{"formula": "orthorhombic barium cadmium plutonium sulfide (Ba2CdPuS5)", "sg": "Cmc21", "xc": "r²SCAN+rVV10", "DOS effective mass md* of the conduction band [m_0]": 8.1, "300 K effective density of conduction-band states NC [cm^-3]": 5.8e+20, "ΔE to next CB (same spin) [eV]": 0.00, "spin splitting between the conduction band edges [eV]": 1.34, "mh [m_0]": 3.6, "DOS effective mass m*_DOS (holes) [m_0]": 2.3}
{"formula": "tetragonal yttrium hafnium iridium germanide (Y2HfIr4Ge3)", "sg": "P-4m2", "xc": "r2SCAN", "ratio of absorption cross-section to particle volume for a small sphere suspended in water at wavelengths of 400 to 700 nm [μm²/μm³]": 12, "ratio of absorption cross-section to particle volume for a small sphere suspended in water at wavelengths of 700 to 1350 nm [μm²/μm³]": 6.4}
{"formula": "orthorhombic silver tin selenide (AgSn3Se4)", "sg": "Cmmm", "xc": "r²SCAN+rVV10", "average volume per atom [Å³ per atom]": 24.7}
{"formula": "orthorhombic Eu2FeSbO7", "sg": "Imma", "case": "151Eu Mössbauer spectrum", "xc": "r2SCAN", "site-averaged isomer shift δIS (rel. to EuF3) [mm/s]": 0.1}
{"formula": "orthorhombic Sr3CaSb2S", "sg": "Immm", "xc": "r²SCAN+rVV10 shifted to the HSE06 gap", "refractive index along the a axis at 589 nm": 3.69, "b-axis refractive index at 589 nm": 3.66, "refractive index along the c axis at 589 nm": 3.28}
{"formula": "orthorhombic KCaAt3", "sg": "Cmcm", "xc": "r²SCAN+rVV10", "enthalpy of formation [eV per atom]": -1.54}
{"formula": "Ti6PdGaN2", "sg": "Fm-3m", "xc": "r2SCAN", "gallium 4p occupation number per atom": 2.8, "occupied Ga 4p band centre relative to EF [eV]": -2.56, "nitrogen 2p occupation number per atom": 4.2, "occupied N 2p band centre relative to EF [eV]": -5.63}
{"formula": "tetragonal intermetallic Y2NiRu", "sg": "P4/mmm", "xc": "r2SCAN", "Y–Ru nearest-neighbor distance [angstrom]": 2.92, "Y–Ni nearest-neighbor distance [angstrom]": 2.93}
{"formula": "triclinic calcium titanium molybdenum oxide (Ca2TiMoO6)", "sg": "P-1", "xc": "r²SCAN+U", "hull distance [meV/atom]": 5, "mass density [g/cm3]": 4.58}
{"formula": "tetragonal intermetallic Ni2IrGa", "sg": "P4/mmm", "xc": "r2SCAN", "gallium 4p occupation number per atom": 2.4, "occupied Ga 4p band centre relative to EF [eV]": -4.53}
{"formula": "monoclinic calcium copper germanide (Ca3Cu2Ge4)", "sg": "C2/m", "xc": "r2SCAN", "remark": "metallic, and in good metals electrons carry most of the heat", "bulk-to-shear modulus ratio": 1.58, "speed of sound (longitudinal) [km s⁻¹]": 5.01, "shear wave velocity [km s⁻¹]": 2.94, "average speed of sound [km s⁻¹]": 3.26, "Debye temperature θD [K]": 350, "glass limit of κ_lat [W/(m K)]": 0.79}
{"formula": "Mg3HfPt12", "sg": "P4/mmm", "xc": "r2SCAN", "real permittivity ε′ at 633 nm": 6.7, "imaginary permittivity ε″ at 633 nm": 25}
{"formula": "tetragonal intermetallic Sr5Zn4Ga", "sg": "P4/mmm", "xc": "r2SCAN", "incompressibility [GPa]": 29}
{"formula": "Ni3AuSi6", "sg": "R-3m", "xc": "r2SCAN", "Ni–Si nearest-neighbor distance [angstrom]": 2.26, "Ni–Au nearest-neighbor distance [angstrom]": 2.54}
{"formula": "monoclinic Au2Ga2Se3S", "sg": "C2", "xc": "r2SCAN", "incompressibility [GPa]": 32}
{"formula": "orthorhombic silver zinc silicide (Ag14ZnSi)", "sg": "Amm2", "xc": "r2SCAN", "EFG Vzz (Zn) [×10²¹ V/m²]": 1.20, "(Vxx − Vyy)/Vzz at the Zn site": 0.25, "modulus of the zinc nuclear quadrupole coupling e²Qq/h [MHz]": 3.53, "highest pure quadrupole resonance frequency of zinc [MHz]": 1.05, "EFG Vzz (Si) [×10²¹ V/m²]": -0.78, "(Vxx − Vyy)/Vzz at the Si site": 0.34}